Simulation summary

formula  symmetry  theory  result
K2ZnPo2  Ibam  r²SCAN+rVV10  electron mass (along c) 0.16 m_e; electron mass (along b) 0.18 m_e; electron mass (along a) 0.18 m_e
Pt$_9$Sb$_2$Sn  P2/m  r2SCAN  volume 16.7 Å³ per atom
Cu$_2$EuGe$_2$  I4/mmm  r2SCAN  quadrupole coupling size (Cu) 2.73 MHz; highest NQR line (Cu) 1.36 MHz; field gradient Vzz (Ge) 7.19 ×10²¹ V/m²; field gradient's asymmetry (Ge) 0.00; quadrupole coupling size (Ge) 34.1 MHz; highest NQR line (Ge) 5.68 MHz
Ga-I  -  r2SCAN  interband ε2 (3 eV) 20; interband ε2 (5 eV) 4.3